When I6MgRbSb (P312, #149) is calculated with RS-DDH, the calculated band gap is 3.85 eV.
We ran hybrid DFT (HSE06) on Ba3O6Se (R-3, #148) and found that its calculated band gap is 4.58 eV.
We ran mBJ on HgO6Si2Zn (R3, #146) and found that its calculated band gap is 3.61 eV.
When AuZn4 (Immm) (on the lattice of AuAg4) is calculated with HISS, the calculated band gap is 0.00 eV.
When Cu3Mo3Rh2 (P-4m2, #115) is calculated with DFT-PBEsol, the calculated band gap is 0.00 eV.
We ran DFT (r2SCAN) on lutetium orthotantalate (P2/c, #13) (on the lattice of GaTaO4) and found that its calculated band gap is 4.54 eV.
We ran r2SCAN+D3(BJ)-ATM on GeLaNPd (P4/nmm, #129) and found that its calculated band gap is 0.00 eV.
When Ag2CTi2 (R-3m, #166) is calculated with HSE12s+SOC, the calculated band gap is 0.00 eV.
We ran hybrid DFT (HSE06) on Ag2AlLa2 (Immm, #71) (on the lattice of Ca2Ag2Al) and found that its calculated band gap is 0.00 eV.
We ran vdW-DF2 on F6NO2V (Cmmm, #65) (at 4 GPa) and found that its calculated band gap is 2.83 eV.
We ran r2SCANh on alpha-anhydrous cadmium sulfate and found that its calculated band gap is 4.94 eV.
When rock-salt PbSe (Fm-3m) (+4.5% shear strain between [110] and [001]) is calculated with evGW@r2SCAN, the calculated band gap is 0.51 eV. In experiments on unstrained PbSe (cubic, Fm-3m), the band gap is 0.28 eV.